DFT results

| Compound | Symmetry | Functional | Result |
|---|---|---|---|
| tetragonal USF | P4/nmm, No. 129 | DFT-r2SCAN | atomic volume 18 Å³ per atom |
| orthorhombic lithium monouranate | Pnma, No. 62 | DFT-r2SCAN | energy spacing of the two uppermost valence bands 0.00 eV |
| orthorhombic YCo₃Si₂ | Imma, No. 74 | DFT-r2SCAN | calculated band-gap energy 0.0 eV |
| monoclinic Bi₂ZnCrO₆ | Cm, No. 8 | r²SCAN+U | bulk modulus B 93 GPa |
| monoclinic Fe₃O₄F₂ | C2/m, No. 12 | r²SCAN with spin–orbit coupling | magnetocrystalline anisotropy coefficient 0.49 MJ/m³; magnetocrystalline anisotropy (MCA) 0.098 meV per magnetic atom |
| monoclinic La₃GaP | C2/m, No. 12 | r²SCAN+rVV10 | product of resistivity and electron mean free path along the least favourable axis 88.2 ×10⁻¹⁶ Ω m² |
| KTlF2 | P21/m | DFT-r2SCAN | ΔHf -2.4 eV per atom |
| HfRhZn11 | C2/m | DFT-r2SCAN | CIE 1976 lightness 78; CIELAB red-green coordinate a* 2; colour coordinate b* 2; C* (CIELAB color) 3 |
| tetragonal Ca₁₁(CN₂)₂N₆ | P4₂/mnm, No. 136 | DFT-r2SCAN | bulk modulus B 76 GPa |
| monoclinic La₆Bi₃SbTe₂ | C2/m, No. 12 | r²SCAN+rVV10 | Te 5s partial density of states at the Fermi level per eV per Te atom 0.003; Te 5p partial density of states at the Fermi level per eV per Te atom 0.053 |
| monoclinic La₄RuRh | P2₁/c, No. 14 | DFT-r2SCAN | ΔHf -0.4 eV per atom |
| CaMg4In5 | P4/mmm | DFT-r2SCAN | free-carrier plasma frequency 7.22 eV; square root of the mean-square Fermi velocity 11.4 ×10⁵ m/s; ρλ 11.4 ×10⁻¹⁶ Ω m²; lowest plasma frequency ωp 5.03 eV; largest intraband plasma frequency 8.09 eV; resistivity–mean free path product along the best axis 9.41 ×10⁻¹⁶ Ω m² |
| hexagonal HoCuAl | P6̄2m, No. 189 | DFT-r2SCAN | average Bader charge of Ho 1.45 e; average Bader charge of Cu -1.80 e; average Bader charge of Al 0.35 e |
| tetragonal Fe₃Rh₂ | I4/mmm, No. 139 | DFT-r2SCAN | shortest Fe–Fe distance 2.51 Å; NN Fe–Rh separation 2.58 Å |
| tetragonal CrRu₃Si₂ | P4/mmm, No. 123 | DFT-r2SCAN | CIE 1976 lightness 78; CIELAB red-green coordinate a* 1; colour coordinate b* 2; C* (CIELAB color) 2 |
| orthorhombic LaMgSnBi | Pmmm, No. 47 | r²SCAN+rVV10 | imaginary part of the interband dielectric function at 0.5 eV 57; imaginary part of the interband dielectric function at 0.75 eV 41; imaginary part of the interband dielectric function at 1 eV 22; imaginary part of the interband dielectric function at 1.25 eV 14; imaginary part of the interband dielectric function at 1.5 eV 11; imaginary part of the interband dielectric function at 2 eV 9.3 |